Simulation summary

Formula & Space group & System & Functional & Isotropic ¹³C hyperfine coupling a [MHz] & Axial ¹³C hyperfine coupling b (A∥ = a + 2b) [MHz] & Net spin on the atom (in its Voronoi cell) [electrons] \\
\hline
C & Fd-3m & Al on C's site next to a vacancy of C, charge -1, spin 1, about D3d symmetry, nucleus: C with 4 C at 1.54 to 1.55 Å, 2.46 Å from the atom with the most spin, mean of 6 alike & DD-PBE0 on HSE06 geometries & 4.89 & 1.09 & 0.015 \\
4H-silicon carbide & - & Pd$_{\mathrm{Si}}$, 4H polytype, charge +1, spin 1/2, on the hexagonal site of Si, about C3v symmetry, nucleus: C with 3 Si at 1.86 Å and 1 Pd at 2.09 Å, with the most spin & PBEsol on HSE06 geometries & 36.9 & 26.3 & 0.284 \\